Computed values

compound & system & functional & remark & result \\
\hline
non-crystalline In-Zn oxide of metal composition In:Zn = 1:1 & O atom (bonded to 2 In and 2 Zn; 2.85 Å from the defect) at an O vacancy holding one H (charge +1; as H on metal; the missing O was bonded to 1 In and 3 Zn; nearest metals Zn at 2.0 Å, In at 2.2 Å, Zn at 2.3 Å, In at 3.0 Å and Zn at 3.1 Å) & r2SCAN & such values missed their lab check; a learned potential made the glass; includes a lasting rearrangement of the glass & ¹⁷O QCC (C_Q) -1.42 MHz; EFG asymmetry parameter η 0.55 \\
amorphous In-Ga-Zn oxide (In:Ga:Zn = 3:1:2) & O atom (bonded to 4 In and 1 Zn; to 3 In and 1 Zn without the defect; 3.08 Å from the defect) at an O vacancy (charge 0; the missing O was bonded to 4 In; nearest metals In at 2.0 Å, In at 2.1 Å, In at 2.2 Å, In at 2.6 Å and Ga at 3.5 Å) & HSE06 on r²SCAN geometries & such values missed their lab check; a learned potential made the glass; includes a lasting rearrangement of the glass & ¹⁷O QCC (C_Q) 3.14 MHz \\
amorphous indium gallium zinc oxide with an atomic ratio of In:Ga:Zn = 1:3:2 & O atom (of a hydroxyl; neighbours Ga at 1.95 Å (which has 5 O), Ga at 1.99 Å (5 O); H at 0.974 Å; 0.97 Å from the defect) at interstitial H (charge +1; as a hydroxyl; nearest metals Ga at 2.5 Å, Ga at 2.5 Å, Ga at 3.3 Å, Zn at 3.4 Å and Ga at 3.5 Å) & r2SCAN & such values missed their lab check; a learned potential made the glass & ¹⁷O QCC (C_Q) 8.57 MHz; EFG asymmetry parameter η 0.57 \\
amorphous InGaZnO4 & O atom (bonded to 2 In, 1 Ga and 1 Zn; 3.23 Å from the defect) at an O vacancy holding one H (charge -1; as H on metal; the missing O was bonded to 1 Ga and 3 Zn; nearest metals Zn at 1.6 Å, Zn at 1.8 Å, Ga at 1.9 Å, Zn at 2.0 Å and In at 3.4 Å) & r2SCAN & such values missed their lab check; a learned potential made the glass; metals trap two of the electrons, and in HSE06 such forms are almost never as stable as charge +1 & ¹⁷O QCC (C_Q) -1.28 MHz; EFG asymmetry parameter η 0.80 \\
amorphous indium gallium zinc oxide with an atomic ratio of In:Ga:Zn = 2:1:2 & O atom (bonded to 1 In, 1 Ga and 2 Zn at 1.90 to 2.46 Å), non-defective cell, melt-quench realization 7 & r²SCAN with semicore states & such values missed their lab check; a learned potential made the glass & ¹⁷O QCC (C_Q) 4.59 MHz \\
non-crystalline In-Zn oxide of metal composition In:Zn = 5:1 & O atom (bonded to 4 In; 2.81 Å from the defect) at interstitial H (charge +1; as a hydroxyl; nearest metals Zn at 2.5 Å, Zn at 2.5 Å, In at 2.7 Å, In at 2.7 Å and In at 2.8 Å) & HSE06 on r²SCAN geometries & such values missed their lab check; a learned potential made the glass & ¹⁷O QCC (C_Q) 3.15 MHz \\
amorphous In-Ga-Zn oxide (In:Ga:Zn = 5:1:6) & O atom (neighbours Zn at 1.90 Å (which has 3 O), Zn at 1.91 Å (3 O), Zn at 1.98 Å (5 O), In at 2.23 Å (5 O); 3.08 Å from the defect) at an O vacancy (charge +2; the missing O was bonded to 4 Zn; nearest metals Zn at 2.5 Å, Zn at 2.6 Å, Zn at 2.6 Å, Zn at 2.9 Å and Zn at 3.0 Å) & HSE06 on r²SCAN geometries & such values missed their lab check; a learned potential made the glass; the sign means little, as η is near 1 & ¹⁷O QCC (C_Q) 1.73 MHz; EFG asymmetry parameter η 0.91 \\
amorphous In-Zn oxide (In:Zn = 1:5) & O atom (neighbours Zn at 1.94 Å (which has 3 O), Zn at 1.97 Å (4 O), Zn at 2.04 Å (4 O), In at 2.14 Å (5 O); 2.63 Å from the defect) at interstitial H (charge -1; as H on metal; nearest metals Zn at 1.6 Å, Zn at 1.6 Å, Zn at 2.6 Å, Zn at 2.7 Å and Zn at 2.9 Å) & r2SCAN & such values missed their lab check; a learned potential made the glass; the structure isn't a minimum in HSE06; usually not the lowest form at this charge; includes a lasting rearrangement of the glass & ¹⁷O QCC (C_Q) -1.90 MHz; EFG asymmetry parameter η 0.53 \\
amorphous indium gallium zinc oxide with an atomic ratio of In:Ga:Zn = 2:1:3 & O atom (bonded to 1 Ga and 3 Zn; 3.86 Å from the defect) at interstitial H (charge -1; as a hydroxyl; nearest metals Zn at 2.5 Å, In at 2.5 Å, Zn at 2.5 Å, Zn at 2.6 Å and In at 2.7 Å) & LAK on r²SCAN geometries & such values missed their lab check; a learned potential made the glass; it may ionize in a larger cell; metals trap two of the electrons, and in HSE06 such forms are almost never as stable as charge +1 & ¹⁷O QCC (C_Q) 0.97 MHz \\
amorphous In-Zn oxide (In:Zn = 1:2) & O atom (bonded to 4 Zn; 3.10 Å from the defect) at an O vacancy (charge 0; the missing O was bonded to 4 Zn; nearest metals Zn at 1.4 Å, Zn at 1.6 Å, Zn at 1.7 Å, Zn at 2.3 Å and Zn at 3.1 Å) & r2SCAN & such values missed their lab check; a learned potential made the glass & ¹⁷O QCC (C_Q) -1.57 MHz; EFG asymmetry parameter η 0.27 \\
non-crystalline Ga-Zn oxide of metal composition Ga:Zn = 1:1 & O atom (bonded to 2 Ga and 1 Zn; 2.80 Å from the defect) at an O vacancy (charge +2; the missing O was bonded to 3 Ga; nearest metals Ga at 1.8 Å, Ga at 2.2 Å, Ga at 2.5 Å, Zn at 2.9 Å and Zn at 3.8 Å) & LAK on r²SCAN geometries & such values missed their lab check; a learned potential made the glass; includes a lasting rearrangement of the glass & ¹⁷O QCC (C_Q) 3.99 MHz \\
amorphous Ga-Zn oxide (Ga:Zn = 5:1) & O atom (bonded to 2 Ga and 1 Zn; 2.51 Å from the defect) at an O vacancy holding one H (charge +1; as H on metal; the missing O was bonded to 2 Ga and 1 Zn; nearest metals Ga at 1.6 Å, Zn at 2.3 Å, Ga at 2.8 Å, Ga at 2.8 Å and Ga at 3.2 Å) & HSE06 on r²SCAN geometries & such values missed their lab check; a learned potential made the glass & ¹⁷O QCC (C_Q) 5.76 MHz \\
non-crystalline In-Ga oxide of metal composition In:Ga = 1:5 & O atom (bonded to 3 Ga; 3.23 Å from the defect) at an O vacancy (charge 0; the missing O was bonded to 3 Ga; nearest metals Ga at 1.4 Å, Ga at 1.6 Å, Ga at 2.8 Å, Ga at 3.2 Å and Ga at 3.4 Å) & HSE06 on r²SCAN geometries & such values missed their lab check; a learned potential made the glass & ¹⁷O QCC (C_Q) 4.62 MHz \\
amorphous indium gallium zinc oxide with an atomic ratio of In:Ga:Zn = 1:2:1 & O atom (bonded to 2 In and 2 Ga; 2.86 Å from the defect) at an O vacancy holding one H (charge -1; as H on metal; the missing O was bonded to 1 In and 2 Ga; nearest metals Ga at 1.9 Å, In at 2.0 Å, Ga at 2.5 Å, Zn at 2.7 Å and In at 3.1 Å) & LAK on r²SCAN geometries & such values missed their lab check; a learned potential made the glass; metals trap two of the electrons, and in HSE06 such forms are almost never as stable as charge +1; includes a lasting rearrangement of the glass & ¹⁷O QCC (C_Q) -2.16 MHz \\
non-crystalline Ga-Zn oxide of metal composition Ga:Zn = 1:2 & O atom (bonded to 1 Ga and 3 Zn at 1.84 to 2.07 Å), non-defective cell, melt-quench realization 7 & r²SCAN with semicore states & such values missed their lab check; a learned potential made the glass & ¹⁷O QCC (C_Q) 2.79 MHz \\
amorphous Ga-Zn oxide (Ga:Zn = 1:5) & O atom (bonded to 1 Ga and 3 Zn at 1.89 to 2.11 Å), defect-free, quenched sample 3 & LAK on r²SCAN geometries & such values missed their lab check; a learned potential made the glass & ¹⁷O QCC (C_Q) -2.56 MHz \\